Within DFT-PBE, a neutral vacant Al site in YAlO₃ [R32] (40-atom supercell, referenced to the pure elements) is found to have a formation energy of 8.86 eV.
A neutral Os interstitial in CsOs2O6 [I41/amd] (36-atom cell, from the pure elements) was studied in MACE-MPA-0 (machine-learned potential) (remark: doubtful), where its formation energy equals 3.76 eV.